B4TaZr [Immm, no. 71] by DFT-r2SCAN → average DOS within approximately ±0.2 eV of the Fermi level 0.227 states/eV per atom, direction-averaged Drude plasma frequency 7.263 eV, orientation-averaged ρλ product 8.870 10⁻¹⁶ Ω m²
Ta2HfMoP4 [P3m1], on the lattice of Ta2NbMoP4 by DFT-PBEsol → average DOS within approximately ±0.2 eV of the Fermi level 0.270 states/eV per atom